Simulation summary

[rev-vdW-DF2] WMo3Se8 (No. 25): formation energy = -0.65 eV/atom
[rVV10] CrTi2HfN4 (No. 47), (001) plane strained biaxially by -2%: computed band gap = 0.00 eV